Relaxed structures from a DFT study of Cd on Al's site in YAl3N4 (Cm)

They can include metastable forms and reference structures, such as a clean host or a free molecule. Learned potentials proposed many of the starting structures, and made any amorphous part.

A periodic cell (Al26CdN36Y9, charge +3, atomic moments summing to 1.4 μB), relaxed in r2SCAN with forces of up to 0.49 eV/Å left:
72
Lattice="0 -9.8123 0 9.1326 0 5.0285 -8.6343 -4.9061 5.0669" pbc="T T T"
Y 0.063 -9.791 0.135
N 0.114 -4.938 1.325
N 0.112 -8.086 1.369
N 0.136 -1.684 1.363
Al 1.801 -8.107 2.093
Al 1.812 -4.92 2.072
Al 1.822 -1.721 2.086
Al -1.387 -8.186 2.449
Al -1.374 -4.971 2.42
Al -1.411 -1.629 2.379
Al 4.206 -9.774 2.64
N 4.705 -8.167 3.339
N -1.4 -3.283 3.316
N -1.219 -9.849 3.394
N 4.7 -1.549 3.386
N -1.309 -6.596 3.531
N 4.644 -4.844 3.457
N 1.322 -8.245 3.917
N 1.185 -4.932 3.921
N -4.833 -3.341 3.941
N 1.259 -1.703 3.928
N -4.617 -9.843 3.973
N -4.484 -6.586 4.091
Al 0.283 -3.291 4.159
N 7.141 -9.815 4.293
Al 0.394 -9.867 4.421
Al 0.399 -6.644 4.426
Al -5.485 -8.209 4.535
Al 6.284 -8.176 4.503
Al 6.264 -4.902 4.468
Al 6.283 -1.648 4.538
Al -5.558 -11.345 4.602
Al -5.514 -5.084 4.574
Y -2.879 -12.845 4.933
Y -2.696 -9.541 4.978
Y 3.222 -8.19 5.081
Y 3.11 -4.972 5.06
Y 3.168 -1.724 5.056
Y -2.58 -6.184 5.26
N -1.285 -4.204 6.031
N -0.514 -12.972 6.058
N -2.726 -11.238 6.298
N 3.326 -9.876 6.358
N -2.521 -7.942 6.415
N 0.4 -6.922 6.378
N 3.467 -6.573 6.43
N 3.466 -3.356 6.361
N -5.845 -11.432 6.55
N 0.074 -9.898 6.514
N -5.814 -8.2 6.535
N 5.995 -8.199 6.52
N 6.067 -4.979 6.478
N -5.88 -4.925 6.516
N 5.974 -1.674 6.497
Al 5.186 -3.353 7.034
Al -1.084 -11.288 7.116
Al 5.029 -9.849 7.12
Al -0.811 -8.256 7.122
Al 5.139 -6.576 7.185
Al -4.119 -11.354 7.498
Al 1.878 -9.882 7.504
Al -4.052 -8.14 7.499
Al 2.016 -6.706 7.512
Cd -0.441 -5.404 7.607
Al 2.623 -3.341 7.937
N 2.042 -11.493 8.525
N 2.061 -8.275 8.53
N 2.029 -5.039 8.52
N -1.529 -11.457 8.948
N -1.46 -8.182 9
Y 0.424 -11.444 10.019
Y 0.488 -8.192 10.075

A periodic cell (Al26CdN36Y9, atomic moments summing to 0.9 μB), relaxed in r2SCAN with forces of up to 0.16 eV/Å left:
72
Lattice="0 -9.8123 0 9.1326 0 5.0285 -8.6343 -4.9061 5.0669" pbc="T T T"
N 0.125 -8.189 1.318
N 0.156 -4.916 1.342
N 0.122 -1.64 1.317
Al 1.832 -8.189 2.061
Al 1.866 -4.911 2.085
Al 1.83 -1.631 2.059
Al -1.348 -8.197 2.434
Al -1.331 -4.911 2.434
Al -1.349 -1.634 2.435
Al 4.452 -9.808 2.48
N -1.219 -9.822 3.438
N 4.68 -8.166 3.45
N -1.18 -6.553 3.409
N 4.719 -4.904 3.411
N -1.186 -3.28 3.409
N 4.683 -1.644 3.449
N 1.305 -8.205 3.903
N 1.311 -4.91 3.948
N 1.304 -1.614 3.9
N -4.612 -9.813 3.994
N -4.603 -6.546 3.99
N -4.613 -3.267 3.987
N 7.086 -9.816 4.225
Al 0.409 -9.817 4.438
Al 0.446 -6.578 4.442
Al 6.333 -4.909 4.448
Al 0.441 -3.243 4.433
Al -5.502 -11.447 4.495
Al -5.497 -8.176 4.497
Al 6.285 -8.164 4.525
Al -5.501 -4.907 4.491
Al 6.288 -1.656 4.532
Y -2.668 -13.06 5.038
Y -2.655 -6.513 5.045
Y 3.239 -4.911 5.048
Y 3.184 -11.452 5.063
Y -2.687 -9.797 5.077
Y -8.615 -8.191 5.057
Y 3.184 -8.176 5.065
N -2.85 -4.887 6.339
N 0.262 -12.849 6.388
N -2.562 -11.451 6.412
N 3.357 -9.815 6.399
N -2.561 -8.137 6.408
N 0.267 -6.771 6.397
N 3.402 -6.54 6.388
N 3.399 -3.278 6.384
N -5.823 -11.456 6.521
N 0.108 -9.809 6.509
N -5.822 -8.177 6.52
N -5.885 -4.913 6.511
N 6.042 -4.91 6.504
N 6.007 -8.164 6.553
N 6.006 -1.659 6.554
Al -0.832 -11.42 7.124
Al -0.832 -8.194 7.127
Al 5.076 -3.279 7.15
Al 5.062 -9.816 7.151
Al 5.08 -6.54 7.15
Cd -0.79 -4.904 7.173
Al -4.055 -11.454 7.508
Al 1.877 -9.813 7.503
Al -4.055 -8.168 7.505
Al 1.912 -6.569 7.474
Al 1.911 -3.246 7.473
N 2.023 -4.909 8.444
N 2.025 -11.443 8.491
N 2.03 -8.184 8.493
N -1.423 -11.458 9.012
N -1.421 -8.172 9.014
Y 0.515 -11.453 10.084
Y 0.497 -4.913 10.057

A periodic cell (Al26CdN36Y9, charge +2, atomic moments summing to 0.7 μB), relaxed in r2SCAN with forces of up to 0.26 eV/Å left:
72
Lattice="0 -9.8123 0 9.1326 0 5.0285 -8.6343 -4.9061 5.0669" pbc="T T T"
N 0.111 -8.247 1.224
N 0.112 -1.565 1.225
N 0.134 -4.907 1.393
Al 1.828 -8.197 1.989
Al 1.83 -1.613 1.989
Al 1.855 -4.908 2.086
Al -1.327 -8.187 2.433
Al -1.327 -1.624 2.43
Al -1.355 -4.906 2.472
Al 4.335 -9.802 2.691
N -1.245 -9.814 3.402
N 4.726 -4.906 3.399
N 4.536 -8.098 3.504
N -1.286 -6.557 3.5
N -1.286 -3.253 3.498
N 4.552 -1.71 3.483
N 1.25 -8.217 3.796
N 1.258 -1.594 3.8
N -4.574 -9.813 3.948
N -4.534 -6.526 4.045
N 1.301 -4.905 3.963
N -4.536 -3.287 4.04
Al 0.378 -9.814 4.366
Al 0.426 -6.613 4.356
Al 6.34 -4.908 4.437
Al 0.427 -3.199 4.359
Al -5.453 -11.437 4.507
Al -5.452 -8.19 4.508
Al 6.146 -8.018 4.479
Al -5.515 -4.908 4.507
Al 6.154 -1.798 4.47
Y -2.675 -9.824 5.042
Y 3.047 -11.502 5.114
Y -8.607 -11.422 5.064
Y -8.603 -8.2 5.063
Y 3.025 -8.12 5.128
Y 3.264 -4.911 5.073
Y -2.669 -3.415 5.239
Y -2.664 -6.408 5.251
N 0.389 -12.729 6.347
N 0.396 -6.907 6.344
N -2.569 -11.525 6.393
N 3.371 -9.815 6.362
N -2.564 -8.122 6.388
N 3.469 -3.297 6.442
N 6.07 -1.626 6.443
N -5.833 -11.443 6.494
N 0.122 -9.817 6.484
N -5.833 -8.183 6.495
N 6.067 -8.187 6.451
N 3.471 -6.515 6.451
N -5.755 -4.903 6.509
N 6.085 -4.906 6.484
Cd -0.146 -4.912 6.743
Al -0.807 -11.402 7.1
Al 5.083 -9.811 7.093
Al -0.802 -8.233 7.099
Al 5.16 -6.53 7.175
Al 5.158 -3.283 7.17
N -2.395 -4.913 7.316
Al 2.014 -13.017 7.546
Al -4.116 -11.431 7.493
Al 1.925 -9.819 7.526
Al -4.113 -8.2 7.487
Al 2.014 -6.611 7.551
N 2.072 -11.425 8.526
N 2.074 -8.208 8.523
N 1.96 -4.908 8.525
N -1.821 -4.895 8.612
N -1.413 -11.462 8.969
N -1.409 -8.167 8.967
Y 0.208 -4.908 9.927

A periodic cell (Al53CdN72Y18, charge -1), relaxed in r2SCAN with forces of up to 0.14 eV/Å left:
144
Lattice="-6.4205 -3.2708 -10.0826 -5.9223 -11.4476 0.0128 -11.8446 6.5415 0.0256" pbc="T T T"
Y -12.32 -4.896 -10.055
Y -12.309 -1.642 -10.061
Y -18.239 3.274 -10.032
N -12.193 -13.052 -8.73
N -12.206 -9.799 -8.739
N -18.12 -8.179 -8.72
N -12.212 -6.549 -8.725
N -18.116 -4.91 -8.712
N -9.555 -4.94 -8.661
N -12.172 -3.267 -8.698
N -18.127 -1.642 -8.715
N -9.562 -1.595 -8.677
N -15.437 -0.036 -8.657
N -12.209 0.006 -8.728
N -18.116 1.614 -8.713
N -15.464 -9.81 -8.603
N -21.376 -8.178 -8.606
N -9.524 -8.176 -8.619
N -15.46 -6.54 -8.594
N -21.353 -4.873 -8.649
N -15.451 -3.273 -8.597
Al -10.496 -9.791 -8.005
Al -16.418 -8.177 -7.977
Al -22.312 -6.477 -7.988
Al -10.501 -6.545 -8
Al -16.416 -4.911 -7.971
Al -10.436 -3.267 -7.968
Al -16.42 -1.656 -7.978
Al -10.503 0.009 -7.996
Al -16.391 1.574 -7.998
Al -7.804 -4.932 -7.687
Al -7.806 -1.603 -7.694
Al -13.689 -9.795 -7.629
Al -19.609 -8.182 -7.614
Al -13.695 -6.532 -7.622
Al -19.613 -4.914 -7.618
Al -13.673 -3.264 -7.614
Al -19.612 -1.649 -7.607
Al -13.693 -0.003 -7.629
N -7.9 -3.265 -6.848
N -13.572 -11.429 -6.653
N -7.648 -6.555 -6.659
N -13.576 -8.158 -6.637
N -19.47 -6.551 -6.632
N -13.561 -4.899 -6.633
N -19.502 -3.292 -6.62
N -13.565 -1.628 -6.626
N -13.542 1.632 -6.645
N -10.895 -12.796 -6.204
N -16.82 1.35 -6.188
N -11.076 -9.728 -6.142
N -16.972 -8.186 -6.11
N -11.057 -6.512 -6.126
N -16.982 -4.931 -6.106
N -11.061 -3.258 -6.101
N -17 -1.72 -6.118
N -11.048 -0.004 -6.12
Al -11.937 -11.373 -5.646
Al -11.955 -8.134 -5.617
Al -17.865 -6.558 -5.601
Al -11.944 -4.889 -5.607
Al -17.885 -3.312 -5.592
Cd -5.989 -3.268 -5.576
Al -11.948 -1.631 -5.598
Al -17.86 -0.072 -5.625
Al -11.937 1.63 -5.614
Y -9.162 -9.828 -5.044
Y -15.052 -8.179 -5.015
Y -20.948 -6.545 -4.995
Y -9.126 -6.542 -5.038
Y -15.056 -4.892 -5.024
Y -9.116 -3.269 -5.038
Y -15.081 -1.62 -5.032
Y -9.114 -0.013 -5.03
Y -15.025 1.643 -5.012
N -8.968 -11.445 -3.672
N -8.987 -8.187 -3.703
N -14.907 -6.532 -3.679
N -8.985 -4.913 -3.679
N -14.902 -3.255 -3.684
N -8.971 -1.637 -3.668
N -14.895 0 -3.665
N -8.976 1.629 -3.687
N -12.244 -8.167 -3.573
N -18.163 -6.549 -3.553
N -6.317 -6.548 -3.567
N -12.24 -4.901 -3.564
N -12.225 -1.629 -3.556
N -6.312 0.004 -3.574
N -12.237 1.638 -3.57
N -14.934 3.27 -3.632
N -18.155 -3.279 -3.548
N -6.345 -3.278 -3.24
Al -7.283 -8.179 -2.958
Al -13.201 -6.536 -2.939
Al -19.115 -4.904 -2.907
Al -7.302 -4.909 -2.891
Al -13.199 -3.261 -2.942
Al -7.287 -1.639 -2.879
Al -13.194 0.002 -2.935
Al -7.268 1.629 -2.947
Al -13.216 3.269 -2.926
Al -10.471 -8.176 -2.591
Al -16.392 -6.541 -2.571
Al -10.467 -4.904 -2.574
Al -16.386 -3.27 -2.572
Al -10.458 -1.633 -2.571
Al -16.384 0.004 -2.565
Al -4.542 -0.003 -2.593
Al -10.466 1.634 -2.587
Al -4.548 -3.272 -2.519
N -10.346 -9.807 -1.61
N -10.357 -6.549 -1.598
N -16.27 -4.907 -1.585
N -4.395 -4.935 -1.566
N -10.345 -3.267 -1.583
N -16.258 -1.639 -1.591
N -4.401 -1.608 -1.576
N -10.338 0.01 -1.59
N -10.332 3.268 -1.61
N -7.85 -8.172 -1.09
N -13.77 -6.541 -1.077
N -13.766 -3.272 -1.078
N -13.743 -0.001 -1.071
N -1.899 0.009 -1.074
N -7.821 1.631 -1.08
N -13.757 3.269 -1.056
N -7.889 -4.928 -1.036
N -7.86 -1.615 -1.021
Al -8.735 -9.804 -0.581
Al -8.752 -6.552 -0.552
Al -14.656 -4.906 -0.559
Al -14.647 -1.625 -0.567
Al -2.802 -1.629 -0.569
Al -8.719 3.257 -0.579
Al -8.738 -3.266 -0.541
Al -8.728 0.011 -0.547
Al -14.641 1.626 -0.536
Y -5.915 -8.161 -0.013
Y -11.851 -6.544 0.016
Y -5.935 -4.897 -0.007
Y -11.848 -3.274 0.022
Y -11.832 -0.004 0.023
Y -11.823 3.263 0.011

A periodic cell (Al26CdN36Y9, net moment 1 μB), relaxed in HSE06 with forces of up to 0.19 eV/Å left:
72
Lattice="0 -9.8123 0 9.1326 0 5.0285 -8.6343 -4.9061 5.0669" pbc="T T T"
Y 0.018 -9.818 0.035
N 0.145 -8.147 1.344
N 0.135 -4.913 1.306
N 0.146 -1.678 1.339
Al 1.889 -8.125 2.065
Al 1.845 -4.91 2.055
Al 1.889 -1.695 2.064
Al -1.405 -8.085 2.338
Al -1.403 -1.736 2.335
Al -1.34 -4.91 2.433
N -1.334 -9.818 3.138
N 4.726 -8.177 3.383
N -1.246 -6.547 3.424
N 4.702 -4.91 3.438
N -1.246 -3.273 3.424
N 4.727 -1.642 3.385
N 1.463 -7.93 3.883
N 1.244 -4.909 3.914
N 1.456 -1.883 3.882
N -4.536 -9.817 3.974
N 7.195 -6.555 3.977
N -4.607 -6.529 3.97
N -4.605 -3.287 3.97
N 7.193 -3.263 3.978
Al 6.318 -8.183 4.432
Al 0.403 -6.516 4.429
Al 0.402 -3.303 4.429
Al 6.318 -1.636 4.433
Al -5.471 -11.449 4.48
Al -5.468 -8.184 4.48
Al -5.517 -4.908 4.481
Al 6.307 -4.91 4.478
Cd 0.536 -9.812 4.571
Y -2.563 -9.813 4.994
Y 3.285 -8.157 5.046
Y 3.156 -4.914 5
Y 3.281 -1.667 5.045
Y -2.696 -6.544 5.067
Y -2.696 -3.278 5.068
N -2.558 -11.408 6.373
N 3.346 -9.819 6.391
N -2.559 -8.223 6.375
N 3.352 -6.513 6.381
N -2.549 -4.91 6.397
N 3.35 -3.312 6.378
N -5.793 -11.426 6.475
N -5.793 -8.207 6.476
N 5.977 -8.153 6.453
N 0.096 -6.551 6.524
N -5.832 -4.91 6.511
N 6.028 -4.91 6.501
N 0.097 -3.266 6.524
N 5.977 -1.667 6.453
N 0.078 -9.815 6.829
Al 5.06 -9.816 7.116
Al 5.043 -6.514 7.126
Al 5.042 -3.306 7.124
Al -0.875 -11.449 7.194
Al -0.875 -8.182 7.194
Al -0.846 -4.909 7.152
Al -4.044 -11.43 7.488
Al 1.9 -9.816 7.542
Al -4.045 -8.202 7.488
Al 1.886 -6.543 7.499
Al -4.052 -4.91 7.484
Al 1.886 -3.279 7.498
N 2.06 -11.465 8.497
N 2.061 -8.168 8.499
N 1.989 -4.911 8.502
N -1.405 -4.908 9.027
Y 0.529 -11.45 10.05
Y 0.525 -8.189 10.048

A periodic cell (Al26CdN36Y9, charge -1), relaxed in HSE06 with forces of up to 0.11 eV/Å left:
72
Lattice="0 -9.8123 0 9.1326 0 5.0285 -8.6343 -4.9061 5.0669" pbc="T T T"
Y 0.028 -9.813 0.028
N 0.152 -8.152 1.339
N 0.148 -4.908 1.311
N 0.152 -1.66 1.338
Al 1.883 -8.122 2.067
Al 1.856 -4.905 2.056
Al 1.882 -1.687 2.066
Al -1.387 -8.162 2.386
Al -1.327 -4.909 2.438
Al -1.387 -1.655 2.386
N -1.465 -9.815 3.243
N 4.717 -8.186 3.406
N -1.23 -6.549 3.418
N 4.697 -4.908 3.439
N -1.229 -3.268 3.417
N 4.718 -1.63 3.405
N 1.461 -7.934 3.883
N 1.252 -4.903 3.915
N 1.46 -1.87 3.883
N -4.624 -9.81 3.975
N 7.181 -6.553 3.978
N -4.601 -6.532 3.971
N -4.601 -3.278 3.971
N 7.182 -3.257 3.979
Al 0.411 -6.516 4.422
Al 0.412 -3.292 4.421
Al 6.314 -1.629 4.449
Al -5.494 -11.452 4.487
Cd 0.432 -9.809 4.514
Al -5.496 -8.171 4.487
Al 6.313 -8.181 4.45
Al -5.508 -4.906 4.482
Al 6.306 -4.905 4.476
Y -2.693 -9.813 5.034
Y 3.157 -4.909 5.01
Y 3.264 -8.18 5.064
Y -2.677 -6.547 5.06
Y -2.677 -3.266 5.059
Y 3.266 -1.638 5.063
N -2.552 -11.44 6.397
N 3.355 -9.816 6.422
N -2.552 -8.186 6.397
N 5.976 -8.148 6.445
N 3.353 -6.513 6.383
N -2.553 -4.906 6.394
N 3.353 -3.305 6.382
N 5.976 -1.665 6.443
N -5.784 -11.427 6.485
N -5.784 -8.197 6.486
N 0.103 -6.543 6.526
N -5.817 -4.905 6.507
N 6.032 -4.906 6.501
N 0.102 -3.268 6.525
N 0.092 -9.811 6.842
Al 5.093 -9.813 7.145
Al 5.054 -6.521 7.119
Al 5.054 -3.292 7.119
Al -0.871 -11.439 7.194
Al -0.871 -8.185 7.194
Al -0.85 -4.906 7.15
Al -4.038 -11.447 7.503
Al -4.037 -8.182 7.503
Al 1.885 -6.54 7.501
Al -4.05 -4.908 7.492
Al 1.884 -3.278 7.5
Al 1.899 -9.816 7.56
N 2.039 -11.479 8.513
N 2.037 -8.152 8.512
N 2.002 -4.908 8.498
N -1.404 -4.905 9.026
Y 0.502 -11.448 10.067
Y 0.503 -8.178 10.069

A periodic cell (Al26CdN36Y9, net moment 1 μB), relaxed in HSE06 with forces of up to 0.12 eV/Å left:
72
Lattice="0 -9.8123 0 9.1326 0 5.0285 -8.6343 -4.9061 5.0669" pbc="T T T"
Y 0.004 -3.246 0.013
Y 0.025 -0.026 0.063
N 0.157 -8.166 1.339
N 0.152 -4.896 1.316
N 0.209 -1.659 1.468
Al 2.012 -1.672 1.978
Al 1.897 -8.117 2.059
Al 1.872 -4.904 2.05
Al -1.395 -8.157 2.384
Al -1.345 -4.914 2.429
Al -1.407 -1.654 2.436
N -1.477 -9.803 3.263
N 4.727 -8.179 3.405
N -1.215 -6.546 3.411
N 4.711 -4.912 3.436
N -1.252 -3.283 3.435
N 4.664 -1.629 3.446
N 1.322 -1.851 3.757
N 1.487 -7.927 3.877
N 1.279 -4.892 3.915
N -4.618 -3.273 3.944
N -4.637 -9.812 3.954
N 7.197 -6.554 3.972
N -4.596 -6.531 3.971
N 7.191 -3.246 3.993
Al 6.324 -8.179 4.448
Al 0.425 -6.512 4.419
Al 0.353 -3.36 4.445
Al -5.504 -11.45 4.473
Cd 0.376 -9.716 4.541
Al -5.489 -8.172 4.466
Al -5.503 -4.902 4.457
Al 6.319 -4.907 4.473
Al 6.291 -1.629 4.469
Y 3.135 -11.435 5.036
Y -2.724 -9.799 5.049
Y 3.188 -4.921 5.016
Y -2.715 -13.087 5.07
Y 3.288 -8.172 5.07
Y -2.665 -6.548 5.059
N 3.34 -3.271 6.349
N -2.547 -11.44 6.389
N 3.353 -9.844 6.4
N -2.541 -8.172 6.412
N 5.974 -8.15 6.441
N 3.351 -6.516 6.403
N -2.544 -4.915 6.407
N -5.779 -11.423 6.476
N -5.75 -8.202 6.474
N 0.112 -6.54 6.519
N -5.783 -4.896 6.491
N 6.023 -4.904 6.492
N 0.115 -3.267 6.499
N 6.001 -1.662 6.459
N 0.101 -9.809 6.83
Al 5.094 -9.82 7.134
Al 5.058 -6.522 7.124
Al 5.047 -3.278 7.102
Al -0.867 -11.436 7.185
Al -0.859 -8.175 7.204
Al -0.842 -4.915 7.158
Al -4.027 -11.445 7.502
Al -4.014 -8.186 7.519
Al 1.872 -6.539 7.504
Al -4.029 -4.902 7.507
Al 1.887 -3.28 7.503
Al 1.9 -9.813 7.568
N 2.027 -11.478 8.504
N 2.019 -8.152 8.527
N 1.983 -4.905 8.51
N -1.4 -4.914 9.039
Y 0.509 -11.446 10.072

A periodic cell (Al26CdN36Y9, net moment 1 μB), relaxed in DD-RSH-CAM with forces of up to 0.11 eV/Å left:
72
Lattice="0 -9.8123 0 9.1326 0 5.0285 -8.6343 -4.9061 5.0669" pbc="T T T"
Y 0.028 -0.005 0.021
N 0.145 -8.154 1.342
N 0.134 -4.913 1.303
N 0.146 -1.669 1.338
Al 1.886 -8.124 2.063
Al 1.843 -4.909 2.05
Al 1.886 -1.694 2.063
Al -1.406 -8.082 2.329
Al -1.403 -1.743 2.329
Al -1.336 -4.912 2.43
N -1.345 -9.818 3.133
N 4.73 -8.177 3.387
N -1.241 -6.549 3.423
N 4.705 -4.911 3.44
N -1.241 -3.275 3.423
N 4.731 -1.644 3.388
N 1.458 -7.93 3.878
N 1.244 -4.907 3.91
N 1.457 -1.882 3.88
N -4.542 -9.815 3.968
N 7.193 -6.557 3.979
N -4.603 -6.531 3.971
N -4.602 -3.286 3.971
N 7.192 -3.26 3.98
Al 6.32 -8.184 4.428
Al 0.406 -6.513 4.421
Al 0.406 -3.302 4.421
Al 6.32 -1.634 4.429
Al -5.471 -11.45 4.48
Al -5.472 -8.181 4.48
Al -5.515 -4.909 4.478
Al 6.309 -4.909 4.476
Cd 0.543 -9.814 4.589
Y -2.588 -9.817 5.004
Y 3.282 -8.161 5.043
Y 3.155 -4.913 5
Y 3.282 -1.662 5.043
Y -2.691 -13.082 5.068
Y -2.691 -6.55 5.069
N -2.556 -11.407 6.374
N 3.331 -9.818 6.384
N -2.558 -8.226 6.374
N 3.352 -6.514 6.378
N -2.551 -4.91 6.395
N 3.353 -3.311 6.376
N -5.792 -11.426 6.477
N -5.791 -8.205 6.479
N 5.971 -8.155 6.456
N 0.096 -6.552 6.531
N -5.828 -4.909 6.512
N 6.028 -4.91 6.504
N 0.096 -3.266 6.532
N 5.972 -1.665 6.457
N 0.077 -9.815 6.843
Al 5.043 -9.816 7.111
Al 5.04 -6.512 7.126
Al 5.04 -3.308 7.125
Al -0.879 -11.447 7.198
Al -0.88 -8.183 7.199
Al -0.85 -4.909 7.151
Al -4.039 -11.432 7.488
Al -4.039 -8.202 7.49
Al 1.893 -6.545 7.5
Al -4.047 -4.911 7.489
Al 1.893 -3.278 7.499
Al 1.901 -9.817 7.551
N 2.065 -11.466 8.502
N 2.063 -8.168 8.503
N 1.998 -4.911 8.498
N -1.403 -4.908 9.028
Y 0.526 -11.449 10.049
Y 0.524 -8.187 10.049

A periodic cell (Al26CdN36Y9, charge -1), relaxed in DD-RSH-CAM with forces of up to 0.11 eV/Å left:
72
Lattice="0 -9.8123 0 9.1326 0 5.0285 -8.6343 -4.9061 5.0669" pbc="T T T"
Y 0.029 -9.813 0.026
N 0.15 -8.154 1.339
N 0.147 -4.908 1.309
N 0.15 -1.659 1.338
Al 1.879 -8.119 2.067
Al 1.853 -4.905 2.054
Al 1.879 -1.689 2.067
Al -1.387 -8.165 2.387
Al -1.324 -4.909 2.437
Al -1.386 -1.653 2.387
N -1.469 -9.815 3.245
N 4.722 -8.186 3.407
N -1.226 -6.549 3.417
N 4.7 -4.908 3.439
N -1.226 -3.268 3.416
N 4.723 -1.631 3.405
N 1.467 -7.927 3.881
N 1.253 -4.903 3.914
N 1.466 -1.877 3.881
N -4.63 -9.81 3.972
N 7.18 -6.554 3.979
N -4.6 -6.532 3.971
N -4.6 -3.277 3.971
N 7.181 -3.256 3.98
Al 6.313 -8.181 4.449
Al 0.414 -6.514 4.415
Al 0.415 -3.293 4.415
Al 6.314 -1.63 4.447
Al -5.496 -11.452 4.485
Cd 0.433 -9.809 4.513
Al -5.498 -8.17 4.485
Al -5.506 -4.905 4.48
Al 6.305 -4.905 4.474
Y -2.702 -9.814 5.033
Y 3.158 -4.909 5.009
Y 3.268 -8.177 5.062
Y -2.674 -6.548 5.059
Y -2.674 -3.266 5.058
Y 3.269 -1.641 5.061
N -2.552 -11.44 6.395
N 3.348 -9.815 6.417
N -2.552 -8.187 6.395
N 5.972 -8.148 6.447
N 3.352 -6.513 6.383
N -2.554 -4.906 6.392
N 3.352 -3.305 6.382
N 5.972 -1.665 6.445
N -5.784 -11.427 6.486
N -5.784 -8.197 6.486
N 0.103 -6.543 6.531
N -5.817 -4.905 6.511
N 6.03 -4.906 6.504
N 0.102 -3.267 6.531
N 0.089 -9.811 6.855
Al 5.084 -9.812 7.143
Al 5.051 -6.521 7.119
Al 5.05 -3.292 7.119
Al -0.875 -11.436 7.196
Al -0.875 -8.186 7.196
Al -0.854 -4.905 7.151
Al -4.033 -11.447 7.503
Al -4.033 -8.182 7.503
Al 1.889 -6.539 7.504
Al -4.044 -4.908 7.493
Al 1.889 -3.278 7.503
Al 1.9 -9.816 7.562
N 2.04 -11.479 8.514
N 2.038 -8.152 8.514
N 2.007 -4.908 8.501
N -1.405 -4.904 9.027
Y 0.502 -11.449 10.066
Y 0.503 -8.177 10.068

A periodic cell (Al26CdN36Y9, net moment 1 μB), relaxed in DD-RSH-CAM with forces of up to 0.16 eV/Å left:
72
Lattice="0 -9.8123 0 9.1326 0 5.0285 -8.6343 -4.9061 5.0669" pbc="T T T"
Y 0.003 -3.248 0.008
Y 0.025 -0.021 0.055
N 0.155 -8.165 1.339
N 0.151 -4.896 1.315
N 0.203 -1.656 1.45
Al 1.998 -1.674 1.968
Al 1.893 -8.114 2.06
Al 1.867 -4.903 2.051
Al -1.393 -8.159 2.385
Al -1.34 -4.913 2.429
Al -1.4 -1.651 2.428
N -1.479 -9.804 3.265
N 4.731 -8.179 3.406
N -1.213 -6.545 3.412
N 4.714 -4.912 3.436
N -1.244 -3.28 3.435
N 4.67 -1.63 3.446
N 1.33 -1.861 3.762
N 1.494 -7.917 3.877
N 1.282 -4.892 3.918
N -4.616 -3.273 3.946
N -4.642 -9.813 3.952
N 7.195 -6.555 3.973
N -4.595 -6.532 3.971
N 7.188 -3.247 3.993
Al 6.323 -8.179 4.447
Al 0.427 -6.509 4.413
Al 0.352 -3.37 4.447
Al -5.506 -11.451 4.472
Cd 0.372 -9.703 4.548
Al -5.492 -8.172 4.463
Al -5.502 -4.902 4.455
Al 6.318 -4.908 4.471
Al 6.295 -1.63 4.469
Y 3.15 -11.436 5.039
Y -2.732 -9.801 5.046
Y 3.191 -4.92 5.017
Y -2.712 -13.086 5.068
Y 3.291 -8.173 5.068
Y -2.664 -6.549 5.059
N 3.341 -3.27 6.348
N -2.548 -11.44 6.387
N 3.347 -9.844 6.397
N -2.542 -8.175 6.409
N 5.972 -8.15 6.444
N 3.352 -6.516 6.401
N -2.547 -4.915 6.403
N -5.781 -11.422 6.479
N -5.752 -8.2 6.476
N 0.111 -6.541 6.525
N -5.785 -4.899 6.496
N 6.021 -4.904 6.496
N 0.113 -3.268 6.505
N 5.996 -1.662 6.461
N 0.097 -9.809 6.846
Al 5.087 -9.82 7.134
Al 5.055 -6.522 7.124
Al 5.046 -3.279 7.104
Al -0.873 -11.435 7.188
Al -0.866 -8.177 7.207
Al -0.849 -4.917 7.158
Al -4.023 -11.446 7.502
Al -4.011 -8.187 7.519
Al 1.878 -6.539 7.505
Al -4.025 -4.902 7.507
Al 1.892 -3.279 7.505
Al 1.901 -9.814 7.571
N 2.029 -11.479 8.506
N 2.023 -8.152 8.526
N 1.991 -4.905 8.508
N -1.402 -4.913 9.038
Y 0.508 -11.445 10.072

A periodic cell (Al26CdN36Y9, charge +1, net moment 2 μB), relaxed in DD-RSH-CAM:
72
Lattice="0 -9.8123 0 9.1326 0 5.0285 -8.6343 -4.9061 5.0669" pbc="T T T"
Y 0.017 -9.813 0.027
N 0.12 -4.911 1.293
N 0.137 -8.156 1.356
N 0.137 -1.658 1.355
Al 1.887 -8.123 2.064
Al 1.83 -4.907 2.051
Al 1.887 -1.688 2.064
Al -1.411 -8.068 2.341
Al -1.412 -1.747 2.34
Al -1.344 -4.909 2.433
N -1.35 -9.814 3.136
N 4.7 -8.172 3.412
N -1.244 -6.545 3.431
N 4.703 -4.907 3.441
N -1.242 -3.271 3.429
N 4.702 -1.642 3.411
N 1.478 -7.919 3.888
N 1.24 -4.904 3.908
N 1.48 -1.887 3.89
N -4.5 -9.81 4.004
N 7.199 -6.559 3.995
N -4.617 -6.526 3.965
N -4.614 -3.284 3.965
N 7.199 -3.251 3.996
Al 6.313 -8.179 4.436
Al 0.401 -6.505 4.427
Al 0.403 -3.303 4.426
Al 6.314 -1.631 4.434
Al -5.453 -11.442 4.489
Cd 0.528 -9.811 4.55
Al -5.455 -8.18 4.49
Al -5.522 -4.905 4.478
Al 6.31 -4.905 4.483
Y -2.545 -9.812 5.049
Y 3.267 -8.19 5.05
Y 3.153 -4.911 4.991
Y -2.701 -13.082 5.069
Y -2.704 -6.543 5.07
Y 3.274 -1.633 5.051
N -2.567 -11.421 6.394
N -2.568 -8.204 6.396
N 3.342 -6.537 6.355
N -2.566 -4.905 6.407
N 3.343 -3.286 6.355
N -5.806 -11.423 6.473
N 3.347 -9.815 6.521
N -5.807 -8.2 6.474
N 5.955 -8.155 6.468
N 0.092 -6.546 6.534
N -5.833 -4.905 6.516
N 6.015 -4.907 6.507
N 0.092 -3.264 6.534
N 5.953 -1.657 6.467
N 0.05 -9.811 6.827
Al 5.028 -6.504 7.126
Al 5.029 -3.311 7.126
Al -0.892 -11.461 7.21
Al 5.16 -9.812 7.188
Al -0.892 -8.161 7.211
Al -0.861 -4.905 7.156
Al -4.054 -11.426 7.495
Al -4.055 -8.201 7.496
Al 1.88 -6.53 7.485
Al -4.062 -4.907 7.49
Al 1.88 -3.286 7.482
Al 1.803 -9.812 7.599
N 2.081 -11.453 8.473
N 2.077 -8.173 8.479
N 1.991 -4.907 8.495
N -1.417 -4.905 9.036
Y 0.538 -11.459 10.055
Y 0.537 -8.172 10.06
